[r2SCAN] K₂CaP₂O₆ [C2/m, monoclinic]: theoretical Eg = 5.70 eV
[r2SCAN] TaGa₂Al [I4/mmm, tetragonal]: reflectance dip wavelength = 530 nm, dip reflectance = 49 %